Calculated properties

glassy Si2N2O, reaction Si-O + H2S → Si-SH + H-O of one molecule with one Si-O bond, one typical bond, r = 1.64 Å, θ(Si–O–Si) = 114°, nearest neighbors of attacked Si: 1 O and 3 N, of leaving O: 2 Si by r2SCAN+rVV10 (remark: barely checked against measurements; a learned potential made the glass; other bonds change too; probably about 0.2 eV too low, to judge by coupled cluster on molecules; the highest of 2 saddles; includes the molecule's move from another atom, where it may react more easily; the attacked bond doesn't fully break) → activation barrier (from the molecule's lowest state beside the bond) 2.04 eV
Co_i in amorphous ZrSiO4, q = +3 e, Fermi level in mid-gap, arithmetic mean over the global-minimum sites of the cells by DD-PBE0 on r2SCAN geometries (remark: not checked against measurements; a learned potential made the glass) → solution energy (against a free Co atom) -2.53 eV
gaseous Ge2H6, name: digermane by binary-encounter-Bethe (BEB) theory on G0W0 levels//ωB97X-D3(BJ) (remark: this method missed its lab check) → peak total electron-impact ionization cross section 9.94 Å²
1L-GaS on polar 1L-CuGaP2Se6, √3×√3 on 1×1, 30° twist, polar layer lattice-matched by strain, its polarization P directed away from GaS, contact at its Cu-free surface by optB86b-vdW (remark: not checked against measurements; the polarity is only the starting one, as the polar layer doesn't keep both) → electrostatic potential step (vacuum above minus below) -0.060 V
platinum (Fm-3m), freestanding (111) thin film (t = 0.68 nm), 3-atomic-layer slab, ordered F adsorption on the top side at a coverage of 7.5 × 10¹⁴ atoms/cm² by GGA-PBEsol (remark: this method missed its lab check on elements' work functions) → work function (mean of the top and bottom faces) 6.36 eV
Al3N4Y (Cm), Al-site Re, alloy with ordered site occupancy, 2a crystallographic site with 4 adjacent nitrogen atoms, 1.96 Å away on average by DD-RSH-CAM (remark: spin-orbit coupling matters here, and is left out; less sure for a partly filled d or f shell) → transition level above valence band (0/-1) 3.28 eV, transition level below conduction band (0/-1) 0.98 eV
the reaction AlH3(N(CH3)3)* → AlH2(N(CH3)3)* + H* on Al-terminated RuAl(100) precovered with 13.0 F per nm², 1.07 nm² cell by harmonic transition-state theory on optB88-vdW//rev-vdW-DF2 (remark: the same calculation in rev-vdW-DF2 missed its lab check on clean surfaces' barriers; the layer rearranges into a higher form than its reference, and a lower one may exist; an adsorbed state may be short-lived; the surface itself rearranges; no saddle, as the path falls straight to the products; may be too fast, as any rise to the separated fragments isn't counted) → log10 of the forward rate constant in s⁻¹ (200 °C) 12.8, log10 of the forward rate constant in s⁻¹ (300 °C) 12.7, log10 of the forward rate constant in s⁻¹ (400 °C) 12.6
bare monoclinic HfO2(-111), O atom (bonded to C; one of 3 alike) of intact adsorbed dicobalt hexacarbonyl tert-butylacetylene, coverage 0.76 per nm² by r2SCAN ΔSCF on r2SCAN+rVV10 geometries (remark: its lab check passed, but had no case like this; at best metastable, as a reacted form is lower) → initial-state part of the O 1s shift (relative to the substrate's own line) 2.19 eV